Calculated properties

Task: estimate the DFT (PBEsol) result for Cr1 O6 Te1 (#99) (under 20 GPa).
Answer: change in volume -9.674 %

Task: estimate the DFT (r2SCAN) result for L21 Cu$_{2}$CoSn (under 8 GPa).
Answer: change in volume -4.933 %

Q: What does DFT (PBE) give for C2 Si1 Ti1 (#186) (under 12 GPa)?
A: The change in volume is -5.904 %.

Task: estimate the DFT (PBEsol) result for intermetallic Ni$_{5}$Cu$_{3}$Al$_{4}$ (#156) (under 15 GPa).
Answer: change in volume -7.100 %

Q: What does DFT (PBE) give for gallium aluminum nitride (Ga$_{2}$AlN$_{3}$) (#156) (under 3 GPa)?
A: The change in volume is -1.608 %.

Q: What does DFT (LDA) give for Ge5 N8 Sn1 (#166) (under 4 GPa)?
A: The change in volume is -1.582 %.

Task: estimate the DFT (PBEsol) result for Si1 Sn1 (#186) (under 4 GPa).
Answer: change in volume -5.497 %

Q: What does PBE+D3(BJ) give for zinc chloride (ZnCl$_{2}$) (#166) (under 1.5 GPa)?
A: The change in volume is -5.287 %.

Q: What does DFT (PBE) give for hafnium selenide (HfSe$_{2}$) (#137) (under 1.5 GPa)?
A: The change in volume is -1.825 %.

Task: estimate the DFT (PBEsol) result for scandium oxide (Sc$_{2}$O$_{3}$) (#167) (under 2 GPa).
Answer: change in volume -1.058 %

Q: What does DFT (PBE) give for C1 Ga2 O1 (#156) (under 7.5 GPa)?
A: The change in volume is -5.146 %.

Task: estimate the DFT (PBEsol) result for yttrium indium gallium oxide (Y$_{2}$InGaO$_{6}$) (#187) (under 16 GPa).
Answer: change in volume -7.877 %

Task: estimate the DFT (PBE) result for lanthanum iridium germanide (LaIrGe$_{3}$) (#107) (under 2 GPa).
Answer: change in volume -1.850 %

Q: What does DFT (PBEsol) give for intermetallic TaIrCo$_{2}$ (#123) (under 5 GPa)?
A: The change in volume is -1.605 %.

Q: What does DFT (PBEsol) give for CuAu-type InGaAs$_{2}$ (under 1.5 GPa)?
A: The change in volume is -2.276 %.

Q: What does DFT (PBEsol) give for wurtzite AlP (P63mc) (at 0.5 GPa)?
A: The change in volume is -0.568 %.